DFT results

Task: estimate the sX-LDA result for CaBiO₂Cl (P2₁/m).
Answer: calculated VBM–CBM gap 4.36 eV

Task: estimate the PBEsol result for Y₆Rh₅Ga(001) surface (Immm) (7.2 Å film).
Answer: DOS within ~0.2 eV of E_F 0.728 states/eV per atom

Q: What does PBEsol give for Sr₂MgNiIn₆(101̄0) surface (P3̄m1) (12.0 Å film) (remark: doubtful: the cells may differ in a second way, such as a distortion that only some of them made, so their differences needn't come from the stated change)?
A: The work function is 3.20 eV.

Task: estimate the r2SCAN result for the point defect Va_O× (site 4 of 4) in monazite-type LaAsO₄ (P2₁/c) (24-atom cell, from the pure elements).
Answer: formation energy 2.57 eV

Task: estimate the PBEsol result for WVO₄ (P4̄2₁m).
Answer: bulk modulus B 280 GPa

Task: estimate the PBEsol result for Ta₁₁Ru(001) surface (Immm) (6.9 Å film).
Answer: DOS within ~0.2 eV of E_F 1.212 states/eV per atom

Task: estimate the r2SCAN result for rhombohedral BiAlO₃.
Answer: a 5.369 Å and lattice constant c 13.32 Å
As measured, it has a = 5.375, c = 13.393 Å (trigonal).

Task: estimate the SCAN0 result for BaRa₂Al₃Si₃H₃ (R3).
Answer: lowest photon energy hν with α ≥ 10 μm⁻¹ 2.445 eV, optical reflectivity at a wavelength of 589 nm 32.74 %, optical constant n at 589 nm 3.675, extinction coefficient κ (λ = 589 nm) 0.001, optical constant n at 193 nm 1.314 and extinction coefficient κ (λ = 193 nm) 2.201